Calculated properties

With r²SCAN+rVV10, we obtain for BCGaMgO6 (space group P2/c) a density of 4.01 g/cm³ and a cohesive energy of 5.90 eV/atom.